DFT results

Calculations on a substitutional vanadium impurity at the arsenic site in α-diarsenic triselenide (4e site, 3-fold Se coordination, ⟨d⟩ = 2.42 Å) with DD-RSH-CAM yield a nearest-neighbour V–Se distance, charge state +1 of 2.42 Å, an off-center displacement of V (charge state +1) of 0.71 Å, a nearest-neighbour V–Se distance, charge state 0 of 2.40 Å, an off-center displacement of V (charge state 0) of 0.23 Å, a nearest-neighbour V–Se distance, charge state -1 of 2.56 Å and an off-center displacement of V (charge state -1) of 0.35 Å.